Calculated properties

We ran B3LYP-D4/C-PCM on the first transition structure for scission of the Zr-O bond of Zr(OH)$_{3}$-OZr(OH)$_{3}$, a molecular model of ZrO$_{2}$, by the F⁻ ion in water (no further explicit waters, etchant at 1 mol/L, a path on which the metal first binds the new group; at this point: Zr-F forms) and found that its Zr–O distance to the leaving group is 1.973 Å, its unsigned wavenumber of the imaginary mode is 86 1/cm, its Zr···F distance for the bond being formed is 3.070 Å and its angle between the forming bond and the leaving-group bond is 91 degrees.